First-principles data

Formula & Symmetry & Method & Result & measured \\
\hline
cubic Laves phase Mg2Th & - & PBE & density 5.95 g/cm³; energy above competing phases 10 meV/atom; cohesive energy 3.09 eV/atom; states at Fermi level 0.93 per eV per atom & - \\
trigonal BaNa4O3 & No. 162 & r2SCAN & density 3.63 g/cm³; cohesive energy 3.51 eV/atom & - \\
rock-salt scandium(II) oxide & - & PBE & density 4.53 g/cm³; energy above competing phases 73 meV/atom; cohesive energy 6.50 eV/atom; states at Fermi level 0.47 per eV per atom & - \\
orthorhombic PtIrSi3 & No. 62 & r2SCAN & density 10.16 g/cm³; energy above competing phases 104 meV/atom; cohesive energy 5.89 eV/atom; states at Fermi level 0.30 per eV per atom & - \\
tetragonal Ni5Mn4Sb4 & No. 115 & r2SCAN & density 7.96 g/cm³; energy above competing phases 41 meV/atom; cohesive energy 3.88 eV/atom; states at Fermi level 0.41 per eV per atom & - \\
omega-tungsten diboride & - & r2SCAN & density 12.45 g/cm³; energy above competing phases 34 meV/atom; cohesive energy 7.12 eV/atom; states at Fermi level 0.25 per eV per atom & WB2 (hexagonal): density 12.75 g/cm³ \\
hexagonal ScAuSe2 & No. 194 & r2SCAN+rVV10 & density 6.48 g/cm³; energy above competing phases 106 meV/atom; cohesive energy 4.51 eV/atom & - \\
hexagonal MoZrP & No. 189 & PBE & density 7.53 g/cm³; energy above competing phases -60 meV/atom; cohesive energy 6.34 eV/atom; states at Fermi level 0.43 per eV per atom & - \\